First-principles data

| Compound | Theory | Remark | Ti_Ta defect formation energy with chemical potentials from solid Ti and solid Ta [eV] | Impurity segregation energy, E(this site) − E(same site type 4.2 Å deep) [eV] |
|---|---|---|---|---|
| TaSi$_2$(10-12) slab with one Ti atom substituted at the Ta site 3.3 Å below its Si-terminated surface | r2SCAN+rVV10 on rescaled rev-vdW-DF2 geometries | the same calculation in rev-vdW-DF2 missed its lab check on pure metals | -0.27 | -0.09 |